With r2SCAN+rVV10, we obtain for Cu3TaTe3Se (R3m) a gap slope with pressure of -38.2 meV/GPa, a computed gap slope with log volume of 1.49 eV, a computed least direct gap slope with log volume of 1.74 eV and a hydrostatic bulk modulus of 38.8 GPa.